Calculated properties

1. Cd6 Se5 Te1 (Cm, monoclinic): DFT (LDA) (remark: doubtful: it includes the strain energy of another functional's geometry) mixing enthalpy with respect to R3m CdSe and R3m CdTe 8.755 meV atom⁻¹
2. Al2 In1 Mg1 Sr2 (Cm, monoclinic): r2SCAN+SOC electronic DOS in a window of about ±0.4 eV centered on the Fermi energy 0.419 states/eV per atom
3. Co6 In2 Sc3 Zn1 (C2/m, monoclinic): DFT (r2SCAN) (remark: without LO-TO splitting) ω_max(Γ) 280 1/cm
4. HgCuSe2 (P3m1): hybrid DFT (HSE06) electronic DOS in a window of about ±0.2 eV centered on the Fermi energy 0.473 states/eV per atom
5. Ni2Cu2Al (I4/mmm), -1% biaxial strain in the (001) plane: PET-OMat-S (machine-learned potential) frequency of the lowest Γ-point optical mode (negative values denote imaginary frequencies) 150.2 1/cm
6. C1 Ni2 Si2 Y2 (C2/m, monoclinic), pressure: 1.5 GPa: DFT (PBEsol) frequency of the lowest Γ-point optical mode (negative values denote imaginary frequencies) 131.1 1/cm
7. Cu1 Hf8 Rh2 Ru1 (I4/mmm, tetragonal): DFT (PBEsol) mean atomic volume 18.1 Å^3/atom
8. Cd1 S7 Zn6 (R3m, rhombohedral), +5.4% shear, axes [11-20] and [0001]: PET-OMat-S (machine-learned potential) (remark: without LO-TO splitting) ω_max(Γ) 330 1/cm
9. Ag1 Cu1 La2 Lu4 (I4mm, tetragonal): DFT (r2SCAN) electronic DOS in a window of about ±0.4 eV centered on the Fermi energy 1.260 states/eV per atom, maximum phonon frequency at Γ (simulation cell) 120.8 1/cm, mixing enthalpy with respect to P4mm LaLu2Cu and P4mm LaLu2Ag 10.93 meV atom⁻¹
10. Ga1 Hg3 Sr1 (I4mm, tetragonal), uniaxial [100] strain of -1.5%: r2SCAN+SOC electronic DOS in a window of about ±0.2 eV centered on the Fermi energy 0.403 states/eV per atom
11. Ag2 Br6 Hf1 (P-31m, trigonal): HSE06+D3 computed E_g 3.32 eV
12. As1 In1 Se1 Zn1 (R3m, rhombohedral): TM (remark: doubtful: the cell isn't fully relaxed) harmonic mean of the directional hole effective masses 0.111 m_0
13. Al1 Cu2 Ti1 (F-43m, cubic): DFT (PBEsol) ΔE_f -0.17 eV atom⁻¹
14. NaGaH4 (sodium gallium hydride) (F-43m, cubic): DFT (r2SCAN) (remark: without LO-TO splitting) ω_max(Γ) 1929 1/cm
15. Al1 Cd2 Li1 Se4 (I-42m, tetragonal): PET-MAD-S 1.6 (machine-learned potential) mean atomic volume 25.9 Å^3/atom
16. YAl2Ga2 (I4/mmm): MACE-MPA-0 (machine-learned potential) (remark: without LO-TO splitting) ω_max(Γ) 396 1/cm